Calculated properties

Ca2FeSbO6 in I4/m by r²SCAN+U → heat of formation -2.43 eV per atom